When VRuSi (F-43m) is calculated with GGA-PBE, the elastic constant C44 is 43.24 GPa, the Poisson's ratio (Hill average) is 0.409, the longitudinal speed of sound in a polycrystal is 5.989 km/s, the transverse speed of sound in a polycrystal is 2.346 km/s and the elastic Debye temperature is 316.9 K. When HfMo2N3 (P-6m2) is calculated with MACE-MPA-0 (machine-learned potential), the elastic constant C44 is 148.6 GPa, the Poisson's ratio (Hill average) is 0.298, the longitudinal speed of sound in a polycrystal is 7.047 km/s, the transverse speed of sound in a polycrystal is 3.781 km/s and the elastic Debye temperature is 570.0 K. When trigonal Cu8S7Se (No. 156) is calculated with SevenNet-l3i5 (machine-learned potential), the elastic constant C44 is 16.14 GPa. We ran PET-OMat-S (machine-learned potential) on Co4FePt3 (I4/mmm) and found that its elastic constant C44 is 120.6 GPa. When B2 AgSc is calculated with SCAN, the elastic constant C44 is 52.53 GPa, the Poisson's ratio (Hill average) is 0.318, the longitudinal speed of sound in a polycrystal is 4.661 km/s, the transverse speed of sound in a polycrystal is 2.408 km/s and the elastic Debye temperature is 298.0 K. We ran GGA-PBEsol on HgZnTe2 (P63mc) and found that its elastic constant C44 is 15.54 GPa, its Poisson's ratio (Hill average) is 0.328, its longitudinal speed of sound in a polycrystal is 3.123 km/s, its transverse speed of sound in a polycrystal is 1.581 km/s and its elastic Debye temperature is 167.8 K. When TiSi3C4 (P3m1) is calculated with MACE-MPA-0 (machine-learned potential), the elastic constant C44 is 91.12 GPa. We ran PET-OMat-S (machine-learned potential) on CuSiP2 (I-42d) and found that its elastic constant C44 is 23.04 GPa. We ran MACE-MPA-0 (machine-learned potential) on tetragonal In2Sc3LiMg2 (No. 115) and found that its elastic constant C44 is 54.97 GPa. We ran MEAM (force field) on rhombohedral Ni6Pd (No. 148) and found that its elastic constant C44 is 68.54 GPa. We ran EAM (force field) on rhombohedral NiPd2Co2 (No. 160) and found that its elastic constant C44 is 50.13 GPa, its Poisson's ratio (Hill average) is 0.349, its longitudinal speed of sound in a polycrystal is 4.933 km/s, its transverse speed of sound in a polycrystal is 2.374 km/s and its elastic Debye temperature is 339.6 K. We ran PET-OMAD-S (machine-learned potential) on Sc2InAlN4 (P4/mmm) (on the lattice of Sc2GaAlN4) and found that its elastic constant C44 is 126.0 GPa, its Poisson's ratio (Hill average) is 0.245, its longitudinal speed of sound in a polycrystal is 8.759 km/s, its transverse speed of sound in a polycrystal is 5.092 km/s and its elastic Debye temperature is 776.3 K. We ran MACE-MPA-0 (machine-learned potential) on rhombohedral NiPt3Hf4Ge4 (No. 160) and found that its elastic constant C44 is 51.52 GPa, its Poisson's ratio (Hill average) is 0.344, its longitudinal speed of sound in a polycrystal is 4.450 km/s, its transverse speed of sound in a polycrystal is 2.168 km/s and its elastic Debye temperature is 272.2 K. We ran PET-OMat-S (machine-learned potential) on tetragonal Ni3Pt3Fe2 (No. 99) and found that its elastic constant C44 is 120.0 GPa, its Poisson's ratio (Hill average) is 0.231, its longitudinal speed of sound in a polycrystal is 4.308 km/s, its transverse speed of sound in a polycrystal is 2.547 km/s and its elastic Debye temperature is 356.9 K. We ran GGA-PBEsol on fcc Cu and found that its elastic constant C44 is 92.08 GPa. As measured, it has a C44 of 75.4 GPa (fcc). When Pt (Fm-3m) is calculated with WC, the elastic constant C44 is 82.95 GPa. In experiments on Pt (Fm-3m), the C44 is 76.5 GPa (fcc).